crystal, space group, case, theory, remark, result
Hf2CSb, P63/mmc, "(11-20) surface, 8.4 Å film", rev-vdW-DF2, -, workfunction 4.28 eV
Rh1 Sn4 (1 1 0), I4₁/acd, thickness t = 6.6 Å, DFT (r2SCAN), -, theoretical band-gap energy 0.00 eV
As4 Ni3 Pd1 Y4, Pmm2, -, SevenNet-l3i5 (machine-learned potential), -, V/N 19.1 Å^3/atom
Hf1 Mg1 N2 (101̄0), R3̄m, thickness t = 3.7 Å, hybrid DFT (HSE06), -, electron affinity 2.84 eV
Cu8 Ni2 Rh1 Ru1, I4/mmm, -, WC, -, total magnetic moment per atom 0.08 μ_B/atom
Li2 O4 Pb1 Rb2, C2/m, -, hybrid DFT (HSE06), -, theoretical lowest direct band-gap energy E_dir 3.127 eV
Hf3Ru2Ir, P4/mmm, "(110) surface, 9.2 Å film", rev-vdW-DF2, -, DOS within ~0.2 eV of EF 0.451 states/eV per atom
B4 Mg11 N12 Sc1, Cm, dopants on nearby sites, DFT (r2SCAN), -, theoretical max. energy gap near EF 1.197 eV; theoretical energy gap between occupied and unoccupied states 1.197 eV
Fe1 Ir1 V6, Pm3̄, "substitutional aluminum on the iron site (Al_Fe), sublattice concentration 1/4", r2SCAN-L, -, DOS within ~0.4 eV of EF 0.869 states/eV per atom
Al3 Fe2 Si1, Fd3̄m, "substitutional cobalt on the silicon site (CoSi), sublattice concentration 1/4", hybrid DFT (HSE06), doubtful, substitutional energy -2.29 eV
Mo2 Nb1 S8 V1, Cm, "neutral sulfur on the molybdenum site (S_Mo) (site 2 of 2), relative to the pure elements, supercell of 24 atoms", PET-OMAD-S (machine-learned potential), doubtful: it includes the strain energy of another functional's geometry, E_f 5.04 eV
C6 Ca3 Mg1, Pm, -, GLLB-SC, -, electron effective mass m* 0.90 mₑ